{"formula": "rhombohedral Au2Ti2C", "sg": "R-3m, rhombohedral", "case": "(11-20) face, t_film = 10.6 Å", "xc": "r2SCAN", "average DOS within approximately ±0.2 eV of the Fermi level [states/eV per atom]": 0.610}
{"formula": "hexagonal YCaS2", "sg": "P6_3/mmc, hexagonal", "case": "(11-20) face, t_film = 5.8 Å", "xc": "r2SCAN", "average DOS within approximately ±0.2 eV of the Fermi level [states/eV per atom]": 0.571}
{"formula": "tetragonal RuW8", "sg": "I4/mmm, tetragonal", "xc": "PBEsol", "average DOS within approximately ±0.2 eV of the Fermi level [states/eV per atom]": 0.804, "Hill-averaged shear modulus GH [GPa]": 136.3, "polycrystalline Young's modulus (Hill) [GPa]": 358.2, "single-crystal elastic constant C11 [GPa]": 504.8, "single-crystal elastic constant C12 [GPa]": 219.3, "single-crystal elastic constant C13 [GPa]": 234.2}
{"formula": "tetragonal ZnHf2", "sg": "I4/mmm, tetragonal", "xc": "r2SCAN", "average DOS within approximately ±0.2 eV of the Fermi level [states/eV per atom]": 0.650, "avg. Fermi velocity vF [10⁵ m/s]": 4.250}